crystal; space group; case; functional; remark; result
the aqueous conversion of [Fe(C6H5O7)(OH)(H2O)2]²⁻ (octahedral, quintet, ligand bound by 1 alcohol OH and 2 carboxyl O, protonated at coordinated alcohol O) to [Fe(C6H5O7)(OH)(H2O)]²⁻ (trigonal bipyramidal, quintet, ligand bound by 1 alcohol OH and 2 carboxyl O, protonated at coordinated alcohol O); -; "balanced by liquid water; ligand, in any protonation state: citrate"; r2SCAN-D4/SMD//B3LYP-D4 with no outer waters; not checked against measurements; ΔG° at 25 °C 2.7 kJ mol⁻¹
rutile GeO2; #136; substitutional mercury on the germanium site, spin magnetic moments of 0 and 1 μB in charge states +2 and +1, respectively; HSE06; "from an extrapolated curve; such barriers missed their lab check, and real ones can be far lower"; classical barrier to electron trapping by the defect in charge state +2, from configuration-coordinate curves 2.24 eV
Ru2Al3; #139; vacancy-mediated migration of yttrium, on the Ru sublattice, in a pair with one Ru vacancy; RPBE on r2SCAN geometries; "the same calculation in r2SCAN missed its lab check; an upper bound"; activation energy for diffusion with a frozen-in vacancy concentration 2.24 eV
SiO2 film on (11-20)-oriented 4H-SiC; -; "Si atom (bonded to 3 O at 1.62 to 1.65 Å and 1 Si at 2.49 Å; 1.3 Å from the defect's centre; 3.8 Å into the amorphous SiO2 from the interface) at an O vacancy (charge 0; 3.9 Å into the amorphous SiO2 from the interface) in a stack"; r2SCAN ΔSCF on HSE06 geometries; "atoms' shifts narrowly missed their lab check; one small model of the interface; the frozen core made Si's shifts 12% too large in test molecules; includes this model's interface dipole"; Si 2p binding energy shift with respect to the average in the interior of defect-free 4H-SiC 2.15 eV
reaction Zr(cyclo[C(CH2)CHCHCHCH])(CH3O)(MeCp)(CH3)* → Zr(CH3O)(MeCp)(CH3)* + cyclo[C(CH2)CHCHCHCH]* on Si-terminated ZrSi2(021) (axes c < a < b); -; -; harmonic transition-state theory on rev-vdW-DF2; this method missed its lab check on barriers; "log10 of the forward rate coefficient in s⁻¹ at 200 °C -1.4; log10 of the forward rate coefficient in s⁻¹ at 300 °C 1.1; log10 of the forward rate coefficient in s⁻¹ at 400 °C 2.8; lg(k_rev/s⁻¹) at 300 °C, site-normalised, unit coverages -7.7"
Zr(cyclo[CCHCHCHCH]) adsorbed on Al-terminated D023-ZrAl3(110); -; -; rev-vdW-DF2; -; "minimum bond length from adsorbed-species zirconium to surface aluminum 2.75 angstrom; shortest adsorbate-surface Zr-Zr bond length 3.79 angstrom; minimum bond length from adsorbed-species carbon to surface aluminum 2.00 angstrom; length of the longest Zr-C bond within the adsorbed species 2.55 angstrom; maximum C-C bond length within the adsorbate 1.45 angstrom"
TiN; #225; periodically ordered alloy containing 1 Mn_Ti per 8 Ti lattice sites, neutral Ti7MnN8 cell of symmetry Fm-3m; r2SCAN; good to about 1 Å³; volume difference from the pure host crystal per manganese atom 1.4 Å^3
rutile TiO2; #136; substitutional silver on the titanium site, charge 0, spin 1/2, about D2h symmetry, nucleus: Ag with 6 O at 2.00 to 2.09 Å, part of the defect and with the most spin; DD-PBE0 on HSE06 geometries; "transition-metal guests' couplings missed their lab check; this charge is never the stable one; the orbital term is left out, and may be large"; b(¹⁰⁷Ag) (A∥ = a + 2b) -25.9 MHz
Ni-site V in amorphous Ni50Ta50; -; mean of the per-site values; PBEsol on r2SCAN geometries; "not checked against measurements; a learned potential made the glass; only 2 sites gave a value"; substitutional defect formation energy (bulk V and bulk Ni reservoirs) 0.73 eV
CCCHCO* → CHCC* + CO* on Ir(100); -; -; rev-vdW-DF2; -; "breaking C–C bond length in the transition state 2.09 angstrom; magnitude of the imaginary frequency at the transition state in the rigid-slab approximation 561 cm-1; total net Bader charge of the adsorbed species in the TS geometry -0.68 e; zero-point energy correction to the forward activation energy -0.09 eV"
aqueous reaction in which the HO2⁻ anion oxidizes the germanium–silicon bond of the SiGe model cluster GeH2F-SiH3; -; alternative path (not the lowest found) via multi-step oxidation, 3 extra explicit waters, 1 M etchant; ωB97M-V/SMD//B3LYP-D4; "this method missed its lab check; rough, as a constrained structure stands in for a saddle; the vibrations don't confirm a saddle; ωB97M-V's barriers for Ge and SiGe are far above those from measured etch rates"; largest free energy barrier at 25 °C measured from the reactants or any preceding minimum 49.7 kJ mol⁻¹
protonolysis reaction AlH(CH3)2 + CH3CH(CH3)OH → Al(CH3CH(CH3)O)(CH3)2 + H2 in the gas phase; -; -; ωB97M-V//ωB97X-D3(BJ); -; "ΔHr(T = 298 K) -133.2 kJ mol⁻¹; free enthalpy of reaction ΔrG at 100 °C and 1 bar -116.1 kJ mol⁻¹; free enthalpy of reaction ΔrG at 200 °C and 1 bar -110.9 kJ mol⁻¹; free enthalpy of reaction ΔrG at 300 °C and 1 bar -105.9 kJ mol⁻¹; free enthalpy of reaction ΔrG at 400 °C and 1 bar -101.0 kJ mol⁻¹"